Formula  Case  Method  Remark  Result
otherwise clean 1 ML Ge/Si(001)-(2×1)  reaction C2H5* → H* + C2H4(g) (β-hydride elimination; the group's β H atom goes to a surface Ge atom that is two bonds from its site) at the two atoms of one dimer (Ge-C2H5 and Ge-H), 2.36 nm² supercell  r2SCAN+rVV10  a state with two lone dangling bonds may have a lower, spin-polarized form; its electronic state is in doubt  zero-point vibrational contribution to the energy of reaction to the separated products -0.18 eV
hydroxylated monoclinic ZrO2(-111), with 4.5 bridging OH per nm²  reaction O-H* + WF6 → O-WF5* + HF (first ligand exchange), 1.33 nm² cell  r2SCAN+rVV10  other bonds change too; charges from the smooth valence density  net Bader charge of the reacting H at the TS 0.70 e; net Bader charge of the reacting W at the TS 3.29 e; net Bader charge of the reacting F at the TS -0.70 e
Ta(CH3)3 adsorbed on Al-terminated Al3Ta(110)  -  RPBE//rev-vdW-DF2  the same calculation in rev-vdW-DF2 missed its lab check  energy of formation from Ta(s), CH<sub>4</sub>(g) and H<sub>2</sub>(g) 3.01 eV
gaseous SiH2(OtBu)  name: (tert-butoxo)dihydridosilicon  ωB97X-D3(BJ)  -  zero point energy (ZPE) 3.883 eV